DFT results

bilayer of GaSe-type GaInS2 (S-Ga-In-S from the bottom) on SnS2 in AbC AbbA stacking, stacking notation starts at the bottom, capitals mark anions, common in-plane lattice imposed on the layers by rev-vdW-DF2 in Quantum ESPRESSO on VASP's geometries (remark: not checked against measurements; a Janus layer's step is sensitive to this code's pseudopotentials) -> electrostatic potential step Δφ across the slab (vacuum above minus below) -261.2 mV
single GaSe-type InS layer on a single SnSe2 layer in parallel orientation and AbC BccB registry, stacking notation starts at the bottom, capitals mark anions, common in-plane lattice imposed on the layers by HSE06-D3(BJ) on r2SCAN+rVV10 geometries (remark: not checked against measurements) -> electrostatic potential step Δφ across the slab (vacuum above minus below) -8.0 mV
MgBr2 layer stacked antiparallel on ZrSe2 in the stacking midway between AbC AcB and AbC BaC, stacking notation starts at the bottom, capitals mark anions, common in-plane lattice imposed on the layers by HSE06-D3(BJ) on r2SCAN+rVV10 geometries (remark: not checked against measurements) -> electrostatic potential step Δφ across the slab (vacuum above minus below) 80.0 mV
bilayer of HfSSe (S-Hf-Se from the bottom) in AbC AcB stacking, site order: bottom to top, uppercase = anion by rev-vdW-DF2 (remark: not checked against measurements) -> electrostatic potential step Δφ across the slab (vacuum above minus below) 30.0 mV, interlayer shear mode of rigid layers 11.9 1/cm, layer-breathing mode (LBM) frequency for rigid layers 28.2 1/cm